First-principles data

r2SCAN+rVV10 gives a shorted capacitor of wurtzite Al0.75Sc0.25N (0001) between Si-ended CoSi2(111) electrodes (8 cation planes thick, ordered alloy with zigzag chains of the rarer cation, fluorite-type CoSi2 strained to fit the film, abrupt single-domain model, planes counted from the interface that the polarization points away from) (remark: not checked against measurements; an electrode reconstructed) a g(E_F) for cation layer 7 of 0.0032 per eV per cation and a g(E_F) for cation layer 8 of 0.023 per eV per cation.
r2SCAN+rVV10 predicts that a slab of Pca2_1 HfO₂(001) in contact on both sides with the Si face of short-circuited WSi₂(001) electrodes (8 cation planes thick, tetragonal WSi2 strained to fit the film, abrupt single-domain model, polarization counted from cubic fluorite, planes counted from the interface that the polarization points away from) (remark: not checked against measurements) has a g(E_F) for cation layer 7 of 0.0067 per eV per cation and a g(E_F) for cation layer 8 of 0.086 per eV per cation.
r2SCAN+rVV10 predicts that a shorted capacitor of tetragonal (P4mm) BaTiO3 (001) between SrO-ended SrRuO3(001) electrodes (17 cation planes thick, ending in TiO2, cubic perovskite SrRuO3 strained to fit the film, abrupt single-domain model, with Zr in place of all the outermost cations at its top interface, polarized away from the top interface, planes counted from the interface that the polarization points away from) (remark: not checked against measurements) has a g(E_F) for cation layer 7 of 2e-06 per eV per cation, a g(E_F) for cation layer 8 of 3.4e-08 per eV per cation, a g(E_F) for cation layer 9 of 2.3e-06 per eV per cation, a g(E_F) for cation layer 10 of 1.3e-07 per eV per cation, a g(E_F) for cation layer 11 of 2.3e-05 per eV per cation and a g(E_F) for cation layer 12 of 1.9e-06 per eV per cation.
r2SCAN+rVV10 predicts that a short-circuited Al(001)/KNbO₃(001)/Al(001) capacitor with a tetragonal P4mm film (17 cation planes thick, ending in NbO2, fcc Al strained to fit the film, abrupt single-domain model, planes counted from the interface that the polarization points away from) (remark: not checked against measurements) has a g(E_F) for cation layer 7 of 0.18 per eV per cation, a g(E_F) for cation layer 8 of 0.0026 per eV per cation, a g(E_F) for cation layer 9 of 0.17 per eV per cation, a g(E_F) for cation layer 10 of 0.0028 per eV per cation, a g(E_F) for cation layer 11 of 0.21 per eV per cation and a g(E_F) for cation layer 12 of 0.0035 per eV per cation.
r2SCAN+rVV10 predicts that a shorted capacitor of polar (Pca21) Hf0.5Zr0.5O2 (001) between Mo(110) electrodes (8 cation planes thick, ordered alloy, bcc Mo strained to fit the film, abrupt single-domain model, polarization counted from cubic fluorite, with Ti in place of all the outermost cations at its top interface, polarized away from the top interface, planes counted from the interface that the polarization points away from) (remark: not checked against measurements) has a g(E_F) for cation layer 7 of 0.0089 per eV per cation and a g(E_F) for cation layer 8 of 0.17 per eV per cation.
r2SCAN+rVV10 predicts that a short-circuited RhAl(110)/Hf₀.₅Zr₀.₅O₂(001)/RhAl(110) capacitor with a ferroelectric Pca2_1 film (8 cation planes thick, ordered alloy, CsCl-type RhAl strained to fit the film, abrupt single-domain model, polarization counted from cubic fluorite, planes counted from the interface that the polarization points away from) (remark: not checked against measurements) has a g(E_F) for cation layer 7 of 0.0042 per eV per cation and a g(E_F) for cation layer 8 of 0.080 per eV per cation.
r2SCAN+rVV10 predicts that the ZrB₂/o-ZrO₂/ZrB₂ stack in short circuit ((001)-oriented Pca2_1 film, B-terminated (0001) electrodes) (8 cation layers in the film, ZrB₂ (AlB₂ prototype) strained to the film's in-plane lattice, sharp-interface monodomain model, P defined with respect to cubic fluorite, layers indexed from tail to head of P) (remark: not checked against measurements) has a g(E_F) for cation layer 7 of 0.0026 per eV per cation and a g(E_F) for cation layer 8 of 0.057 per eV per cation.
r2SCAN+rVV10 predicts that a wurtzite Al₀.₆₇Sc₀.₃₃N(0001) thin-film capacitor with its top and bottom Al(111) electrodes shorted together (8 cation planes thick, ordered alloy with zigzag chains of the rarer cation, fcc Al strained to fit the film, abrupt single-domain model, with 1 N removed and 1 O added for each outermost cation at its top interface, polarized toward the top interface, planes counted from the interface that the polarization points away from) (remark: not checked against measurements; an electrode reconstructed) has a g(E_F) for cation layer 7 of 0.014 per eV per cation and a g(E_F) for cation layer 8 of 0.21 per eV per cation.